Computed values

At the ωB97X-D3(BJ) level, the product complex of the gas-phase protonolysis Sc(N(CH3)2)3 + HCOOH → Sc(N(CH3)2)2(HCOO) + HN(CH3)2 (singlet state) shows a separation of the hydrogen and nitrogen atoms between which the reaction forms a bond of 1.02 angstrom and a Mayer bond order for the hydrogen–nitrogen bond established in the course of the reaction of 0.94.
At the ωB97X-D3(BJ) level, the reactant complex of the gas-phase protolysis Ir(Me-amd)(CO)2 + CH3OH → Ir(CH3O)(CO)2 + HMe-amd (singlet; HMe-amd: N,N'-dimethylacetamidine, Me-amd: N,N'-dimethylacetamidinate) shows a separation of the hydrogen and nitrogen atoms between which the reaction forms a bond of 2.75 angstrom and a Mayer bond order for the hydrogen–nitrogen bond established in the course of the reaction of 0.00.
At the ωB97X-D3(BJ) level, the transition state of the gas-phase protolysis Ru(Me-amd)2(CO)2 + H2O2 → Ru(Me-amd)(OOH)(CO)2 + HMe-amd (singlet path; HMe-amd: N,N'-dimethylacetamidine, Me-amd: N,N'-dimethylacetamidinate) shows a d(H–N) of the forming bond of 1.60 angstrom and a Mayer's bond order for the nascent hydrogen-nitrogen bond of 0.13.
According to ωB97X-D3(BJ), the transition state of the gas-phase protolysis Cu(iPr-amd) + (CH3)2NNH2 → Cu(CH3N(CH3)NH) + HiPr-amd (singlet path; HiPr-amd: N,N'-diisopropylacetamidine, iPr-amd: N,N'-diisopropylacetamidinate) has a d(H–N) of the forming bond of 1.30 angstrom and a Mayer's bond order for the nascent hydrogen-nitrogen bond of 0.45.
At the ωB97X-D3(BJ) level, the transition state of the gas-phase protolysis Ru(Me-amd)2(CO)2 + HN(CH3)2 → Ru(N(CH3)2)(Me-amd)(CO)2 + HMe-amd (singlet path; HMe-amd: N,N'-dimethylacetamidine, Me-amd: N,N'-dimethylacetamidinate) shows a d(H–N) of the forming bond of 1.21 angstrom and a Mayer's bond order for the nascent hydrogen-nitrogen bond of 0.58.
According to ωB97X-D3(BJ), the transition state of the gas-phase protolysis Ti(N(CH3)2)2Cl2 + CH3OH → Ti(N(CH3)2)(CH3O)Cl2 + HN(CH3)2 (on the singlet potential energy surface) has a d(H–N) of the forming bond of 1.40 angstrom and a Mayer's bond order for the nascent hydrogen-nitrogen bond of 0.32.